When a Si dangling bond (backed by two Ge and one O) near the interface of HfO2/SiO2 on Si0.75Ge0.25(001) strained to Si (0.4 Å into the Si0.75Ge0.25 from interface 4, the lower (001) face of Si0.75Ge0.25 against SiO2, total charge 0, reaction: Si-H + H2S → Si-SH + H2) is calculated with DFT-r2SCAN (remark: one path at one site in one model; the products have a lower arrangement; only H's modes are counted; not checked against measurements), the change in forward barrier height due to zero-point energy, for hydrogen is -0.114 eV, the ZPE correction to E_a,fwd with D in place of H is -0.080 eV, the zero-point vibrational energy correction to the reverse activation barrier, ordinary hydrogen (¹H) is -0.040 eV, the ZPVE correction to the reverse reaction barrier with D is -0.029 eV, the zero-point energy of the products minus that of the reactants, with hydrogen is -0.073 eV and the difference in zero-point energy between products and reactants, with deuterium is -0.052 eV.

When oxygen vacancy near the interface of germanium (001) with Al2O3 (6.0 Å into the amorphous Al2O3 from interface 1, the upper (001) face of Ge against Al2O3, total charge +1, reaction: H in the O vacancy → the vacancy + H on a nearby anion) is calculated with DFT-r2SCAN (remark: one path at one site in one model; a route with other bond changes is lower; only H's modes are counted; not checked against measurements), the change in forward barrier height due to zero-point energy, for hydrogen is -0.052 eV, the ZPE correction to E_a,fwd with D in place of H is -0.037 eV, the zero-point vibrational energy correction to the reverse activation barrier, ordinary hydrogen (¹H) is -0.178 eV, the ZPVE correction to the reverse reaction barrier with D is -0.126 eV, the zero-point energy of the products minus that of the reactants, with hydrogen is 0.126 eV and the difference in zero-point energy between products and reactants, with deuterium is 0.089 eV.

When a dangling bond of Ge3≡Ge• type near the Ge(001)/SiO2 interface (1.1 Å into the Ge from interface 2, total charge +1, reaction: Ge-H + H on an anion → bare Ge + H2) is calculated with DFT-r2SCAN (remark: one path at one site in one model; the reactants have a lower arrangement; r2SCAN's zero-point terms may not suit the hybrids; only H's modes are counted; not checked against measurements), the change in forward barrier height due to zero-point energy, for hydrogen is -0.125 eV, the ZPE correction to E_a,fwd with D in place of H is -0.089 eV, the zero-point vibrational energy correction to the reverse activation barrier, ordinary hydrogen (¹H) is 0.059 eV, the ZPVE correction to the reverse reaction barrier with D is 0.042 eV, the zero-point energy of the products minus that of the reactants, with hydrogen is -0.185 eV and the difference in zero-point energy between products and reactants, with deuterium is -0.131 eV.

We ran DFT-r2SCAN on a C adatom sitting over a second-layer C, with a dangling bond and three Si back-bonds, near the SiO2 interface on polar 4H-SiC faces (0.5 Å into the amorphous SiO2 from interface 1, the Si face, (0001), of 4H-SiC against SiO2, total charge 0, reaction: C• + HF → C-F + H) (remark: one path at one site in one model; a route with other bond changes is lower; the released atom ends up bonded, not free; an end point may not be fully relaxed; more than one step, with one saddle converged; the path dips below its start; only H's modes are counted; not checked against measurements) and found that its change in forward barrier height due to zero-point energy, for hydrogen is -0.115 eV, its ZPE correction to E_a,fwd with D in place of H is -0.082 eV, its zero-point vibrational energy correction to the reverse activation barrier, ordinary hydrogen (¹H) is -0.074 eV, its ZPVE correction to the reverse reaction barrier with D is -0.052 eV, its zero-point energy of the products minus that of the reactants, with hydrogen is -0.042 eV and its difference in zero-point energy between products and reactants, with deuterium is -0.029 eV.

When a regular Si-N bond adjacent to the Si4O5N2/Si(001) interface (0.9 Å into the Si from interface 1, total charge 0, reaction: Si-N + H2O → Si-OH + H-N) is calculated with DFT-r2SCAN (remark: one path at one site in one model; an end point may not be fully relaxed; only H's modes are counted, with one too many at the saddle; not checked against measurements), the change in forward barrier height due to zero-point energy, for hydrogen is -0.014 eV, the ZPE correction to E_a,fwd with D in place of H is -0.010 eV, the zero-point vibrational energy correction to the reverse activation barrier, ordinary hydrogen (¹H) is -0.011 eV, the ZPVE correction to the reverse reaction barrier with D is -0.008 eV, the zero-point energy of the products minus that of the reactants, with hydrogen is -0.004 eV and the difference in zero-point energy between products and reactants, with deuterium is -0.003 eV.

We ran DFT-r2SCAN on an O vacancy near the interface of Al2O3 on In-terminated InP(001) (2.5 Å into the amorphous Al2O3 from interface 1, the upper cation-terminated (001) face of InP against Al2O3, total charge +1, reaction: H in the O vacancy → the vacancy + H on a nearby anion) (remark: one path at one site in one model; only H's modes are counted; not checked against measurements) and found that its change in forward barrier height due to zero-point energy, for hydrogen is -0.095 eV, its ZPE correction to E_a,fwd with D in place of H is -0.067 eV, its zero-point vibrational energy correction to the reverse activation barrier, ordinary hydrogen (¹H) is -0.150 eV, its ZPVE correction to the reverse reaction barrier with D is -0.106 eV, its zero-point energy of the products minus that of the reactants, with hydrogen is 0.054 eV and its difference in zero-point energy between products and reactants, with deuterium is 0.038 eV.

We ran DFT-r2SCAN on a vacant O site near the interface of orthorhombic-phase Hf0.5Zr0.5O2(100) on amorphous Al2O3 (0.0 Å into the amorphous Al2O3 from interface 1, total charge +2, reaction: H in the O vacancy + H on a nearby anion → the vacancy + H2) (remark: one path at one site in one model; only H's modes are counted; not checked against measurements) and found that its change in forward barrier height due to zero-point energy, for hydrogen is -0.131 eV, its ZPE correction to E_a,fwd with D in place of H is -0.093 eV, its zero-point vibrational energy correction to the reverse activation barrier, ordinary hydrogen (¹H) is -0.087 eV, its ZPVE correction to the reverse reaction barrier with D is -0.062 eV, its zero-point energy of the products minus that of the reactants, with hydrogen is -0.044 eV and its difference in zero-point energy between products and reactants, with deuterium is -0.031 eV.

When a Ga dangling bond (backed by three As) near the interface of Al2O3 on In0.5Ga0.5As(110) (1.2 Å into the In0.5Ga0.5As from interface 1, the upper (110) face of In0.5Ga0.5As against Al2O3, total charge +1, reaction: Ga-H + H on an anion → bare Ga + H2) is calculated with DFT-r2SCAN (remark: one path at one site in one model; an end point may not be fully relaxed; the products have a lower arrangement; only H's modes are counted, with one too many at the saddle; not checked against measurements), the change in forward barrier height due to zero-point energy, for hydrogen is -0.099 eV, the ZPE correction to E_a,fwd with D in place of H is -0.070 eV, the zero-point vibrational energy correction to the reverse activation barrier, ordinary hydrogen (¹H) is -0.017 eV, the ZPVE correction to the reverse reaction barrier with D is -0.012 eV, the zero-point energy of the products minus that of the reactants, with hydrogen is -0.082 eV and the difference in zero-point energy between products and reactants, with deuterium is -0.058 eV.

When a regular Si-O bond near the interface of HfO2/SiO2 on Si(110) (1.0 Å into the amorphous SiO2 from interface 1, the upper (110) face of Si against SiO2, total charge 0, reaction: among the atoms of Si-O + HF, a step that breaks O-H and F-H and forms O-H, Si-F, O-Hf and Si-F) is calculated with DFT-r2SCAN (remark: one path at one site in one model; a more direct path may be much lower; only H's modes are counted, with one too many at the saddle; not checked against measurements), the change in forward barrier height due to zero-point energy, for hydrogen is -0.051 eV, the ZPE correction to E_a,fwd with D in place of H is -0.036 eV, the zero-point vibrational energy correction to the reverse activation barrier, ordinary hydrogen (¹H) is -0.118 eV, the ZPVE correction to the reverse reaction barrier with D is -0.084 eV, the zero-point energy of the products minus that of the reactants, with hydrogen is 0.067 eV and the difference in zero-point energy between products and reactants, with deuterium is 0.048 eV.

We ran DFT-r2SCAN on a Ge•(Si₂Ge) dangling bond near the relaxed Si0.75Ge0.25(001)/SiO2 boundary (0.9 Å into the Si0.75Ge0.25 from interface 1, total charge 0, reaction: Ge• + HCl → Ge-Cl + H) (remark: one path at one site in one model; the released atom ends up bonded, not free; an end point may not be fully relaxed; more than one step, with one saddle converged; the path dips below its start; the path dips below its end; the products have a lower arrangement; only H's modes are counted; not checked against measurements) and found that its change in forward barrier height due to zero-point energy, for hydrogen is -0.105 eV, its ZPE correction to E_a,fwd with D in place of H is -0.074 eV, its zero-point vibrational energy correction to the reverse activation barrier, ordinary hydrogen (¹H) is -0.049 eV, its ZPVE correction to the reverse reaction barrier with D is -0.035 eV, its zero-point energy of the products minus that of the reactants, with hydrogen is -0.056 eV and its difference in zero-point energy between products and reactants, with deuterium is -0.040 eV.

When a single O vacancy near where Al2O3 meets the As-terminated (001) face of GaAs (1.8 Å into the amorphous Al2O3 from interface 1, the upper As-terminated (001) face of GaAs against Al2O3, total charge 0, reaction: the O vacancy + H2 → 2 H on its cations) is calculated with DFT-r2SCAN (remark: one path at one site in one model; only H's modes are counted; not checked against measurements), the change in forward barrier height due to zero-point energy, for hydrogen is -0.021 eV, the ZPE correction to E_a,fwd with D in place of H is -0.015 eV, the zero-point vibrational energy correction to the reverse activation barrier, ordinary hydrogen (¹H) is -0.078 eV, the ZPVE correction to the reverse reaction barrier with D is -0.055 eV, the zero-point energy of the products minus that of the reactants, with hydrogen is 0.057 eV and the difference in zero-point energy between products and reactants, with deuterium is 0.040 eV.